1. free-standing (-111) slab of monoclinic (P21/c) ZrO2 with 6 cation layers, with 2 H2O taken up on each face, doped with 2 Al for Zr and 1 O vacancy per 44 Å² cell, dopants in the second cation layer: LDA on r2SCAN+rVV10 geometries (remark: the same calculation in r2SCAN+rVV10 missed its lab check) segregation energy relative to the film center (negative = favorable) -0.500 eV per Al